First-principles data

## adsorbed SiCH3 on Cu(111)
rev-vdW-DF2 results
Bader charge on the adsorbate (net): 0.38 e
adsorption-induced work function shift Δφ for a surface area of 0.9 nm² per adsorbate: -0.61 eV
highest adsorbate normal-mode frequency (harmonic approximation): 3028 1/cm

## adsorbed SiCl2CH2CHCH2 on the Si-terminated (011) surface of MnP-type RhSi (axis convention b < a < c)
rev-vdW-DF2 results
remark: some starts fell apart, so it may be short-lived
Bader charge on the adsorbate (net): -0.66 e
adsorption-induced work function shift Δφ for a surface area of 1.58 nm² per adsorbate: -0.21 eV
highest adsorbate normal-mode frequency (harmonic approximation): 3055 1/cm